crystal & symmetry & system & functional & remark & result \\
\hline
VRh2 & Fmmm & - & HISS+SOC & - & DOS near E$_F$ (about ±0.4 eV) 0.770 states/eV per atom \\
PtSi$_2$ & Pnnm & Al$_{\mathrm{Si}}$ defect, sublattice concentration 1/16 & DFT (r2SCAN) & - & DOS near E$_F$ (about ±0.4 eV) 0.321 states/eV per atom \\
Hf$_5$Zn$_2$Al & Fmmm & - & r2SCAN+rVV10 & - & DOS near E$_F$ (about ±0.4 eV) 0.752 states/eV per atom \\
BaPtGe$_3$ & I4mm & Ga$_{\mathrm{Ge}}$ defect (5-fold site), sublattice concentration 1/15 & DFT (PBEsol) & - & DOS near E$_F$ (about ±0.4 eV) 0.336 states/eV per atom \\
MgTi2Rh3 & P4/mmm & neutral Rh-on-Ti antisite, 24-atom cell & DFT (PBEsol) & - & DOS near E$_F$ (about ±0.4 eV) 0.626 states/eV per atom \\
Ca$_2$MnNi$_3$As$_4$ & C222 & Zr$_{\mathrm{Ca}}$ defect, sublattice concentration 1/6 & DFT (PBEsol) & - & DOS near E$_F$ (about ±0.4 eV) 0.511 states/eV per atom; DOS spin polarization near E$_F$ -5.38 %; net spin magnetic moment per cell 9.644 Bohr magnetons; maximum spin magnetic moment on a single atom 3.170 Bohr magnetons \\
K$_3$WS$_4$ & I$\bar{4}$3m & - & DFT (PBEsol) & - & DOS near E$_F$ (about ±0.4 eV) 0.528 states/eV per atom \\
Hf$_5$Ga$_3$ & P6$_3$/mcm & Ga$_{\mathrm{i}}^{×}$ defect, periodic cell with 32 atoms & DFT (r2SCAN) & - & DOS near E$_F$ (about ±0.4 eV) 0.684 states/eV per atom \\
Sr2PdZn3Ga4 & C222 & - & hybrid DFT (HSE06) & - & DOS near E$_F$ (about ±0.4 eV) 0.344 states/eV per atom \\
Ca$_2$Cu$_3$AlGe$_4$ & P$\bar{4}$m2 & Ga$_{\mathrm{Ge}}$ defect (site 2 of 3), x_Ga = 25% & DFT (PBEsol) & - & DOS near E$_F$ (about ±0.4 eV) 0.295 states/eV per atom \\
La3Ru & Pnma & - & r2SCAN+rVV10 & - & DOS near E$_F$ (about ±0.4 eV) 1.056 states/eV per atom \\
SmVO3 & Pnma & - & MVS & - & DOS near E$_F$ (about ±0.4 eV) 0.702 states/eV per atom; DOS spin polarization near E$_F$ 98.00 %; maximum spin magnetic moment on a single atom 5.244 Bohr magnetons \\
ScHf$_3$Zr$_2$ & P$\bar{6}$2m & V$_{\mathrm{Zr}}^{×}$ defect, periodic cell with 48 atoms & DFT (r2SCAN) & - & DOS near E$_F$ (about ±0.4 eV) 0.871 states/eV per atom \\
Z phase (NbCrN) & - & P$_{\mathrm{N}}$ defect, sublattice concentration 1/8 & vdW-DF3-opt1 & - & DOS near E$_F$ (about ±0.4 eV) 0.423 states/eV per atom \\
HfSb & P2$_1$3 & Nb$_{\mathrm{Hf}}$ defect, sublattice concentration 1/16 & hybrid DFT (HSE06) & - & DOS near E$_F$ (about ±0.4 eV) 0.336 states/eV per atom \\
Ta$_2$Nb$_2$Mn & I4/mmm & - & DFT (PBEsol) & - & DOS near E$_F$ (about ±0.4 eV) 0.864 states/eV per atom \\
MnNi$_2$Zn & P4/mmm & Mo$_{\mathrm{Mn}}$ defect, sublattice concentration 1/8 & DFT (r2SCAN) & doubtful: it relaxed to a cell whose proportions differ from the given one's by over 8% & DOS near E$_F$ (about ±0.4 eV) 0.402 states/eV per atom; DOS spin polarization near E$_F$ -5.68 %; net spin magnetic moment per cell 36.99 Bohr magnetons; maximum spin magnetic moment on a single atom 3.807 Bohr magnetons \\
Ge10Si5C & Pm & P substituting for Ge (site 3 of 10), 1 in 20 & DFT (PBEsol) & - & DOS near E$_F$ (about ±0.4 eV) 0.135 states/eV per atom \\
PtPdAl & Pnma & V$_{\mathrm{Al}}^{×}$ defect, periodic cell with 24 atoms & SCAN & - & DOS near E$_F$ (about ±0.4 eV) 0.378 states/eV per atom \\
SnGe3 & R-3m & Si substituting for Sn, 1 in 8 & LAK & - & DOS near E$_F$ (about ±0.4 eV) 0.052 states/eV per atom \\
CrCuAl & P4/nmm & neutral Al-on-Cu antisite, 24-atom cell & DFT (r2SCAN) & - & DOS near E$_F$ (about ±0.4 eV) 0.445 states/eV per atom \\
Ta$_5$Mo$_4$Fe & P4/mmm & V$_{\mathrm{Fe}}^{×}$ defect, periodic cell with 40 atoms & DFT (r2SCAN) & - & DOS near E$_F$ (about ±0.4 eV) 0.717 states/eV per atom; DOS spin polarization near E$_F$ 0.74 %; maximum spin magnetic moment on a single atom 1.858 Bohr magnetons \\
TaAu$_2$Cu & P4/mmm & Ta$_{\mathrm{Cu}}^{×}$ defect, periodic cell with 32 atoms & r2SCAN+rVV10 & - & DOS near E$_F$ (about ±0.4 eV) 0.566 states/eV per atom \\
Mg$_4$Ag$_4$BiSb$_3$ & I4mm & - & WC & - & DOS near E$_F$ (about ±0.4 eV) 0.189 states/eV per atom \\
Hf$_2$ZrC$_2$ & R$\bar{3}$m & B$_{\mathrm{C}}$ defect, sublattice concentration 1/14 & DFT (r2SCAN) & - & DOS near E$_F$ (about ±0.4 eV) 0.461 states/eV per atom \\
Ta3TiV2C6 & P3m1 & neutral Ta vacancy (site 3 of 3), 48-atom cell & MS0 & - & DOS near E$_F$ (about ±0.4 eV) 0.325 states/eV per atom \\
Ta$_3$Mo$_2$Cr$_3$N$_4$ & P4mm & V$_{\mathrm{Ta}}^{×}$ defect (site 3 of 3), periodic cell with 48 atoms & DFT (r2SCAN) & doubtful & DOS near E$_F$ (about ±0.4 eV) 0.353 states/eV per atom; DOS spin polarization near E$_F$ -4.43 %; net spin magnetic moment per cell 7.735 Bohr magnetons; maximum spin magnetic moment on a single atom 2.255 Bohr magnetons \\
CaPtGe & P31m & As$_{\mathrm{Ge}}$ defect, sublattice concentration 1/9 & DFT (PBEsol) & - & DOS near E$_F$ (about ±0.4 eV) 0.447 states/eV per atom \\
HfTi$_4$MoN$_6$ & C2/m & - & r2SCAN+D3(BJ) & - & DOS near E$_F$ (about ±0.4 eV) 0.394 states/eV per atom \\
Pt$_2$Ni$_{12}$Si$_7$ & P$\bar{6}$ & Co$_{\mathrm{Ni}}$ defect (site 4 of 4), x_Co = 8.33% & hybrid DFT (HSE06) & doubtful: the cell isn't fully relaxed & DOS near E$_F$ (about ±0.4 eV) 0.202 states/eV per atom; DOS spin polarization near E$_F$ -6.07 %; net spin magnetic moment per cell 1.746 Bohr magnetons; maximum spin magnetic moment on a single atom 1.876 Bohr magnetons \\
Ta3Cr8Ga & P3m1 & - & HSEsol & - & DOS near E$_F$ (about ±0.4 eV) 0.450 states/eV per atom \\
Sc4Si3 & I-43d & neutral Si vacancy, 28-atom cell & BLYP & - & DOS near E$_F$ (about ±0.4 eV) 0.766 states/eV per atom \\